Computed values

crystal, space group, system, theory, remark, "change in relaxed cleavage energy per lead atom (energy of segregation from the crystal to the cleaved surface, negative means embrittlement) [eV]", relative shift of the relaxed separation work from the pure-crystal value [%]
molybdenum (Mo), "Im3̄m, #229", "decohesion at a (100) layer of lead atoms substituting for molybdenum, 1 Pb per 4 primitive in-plane unit cells (planar density 2.52 × 10¹⁴ cm⁻²), electrically neutral cell, fracture plane between layers initially 1.58 Å apart", RPBE on rescaled r2SCAN geometries, the same calculation in r2SCAN missed its lab check; may be of another magnetic state, -4.19, -27.9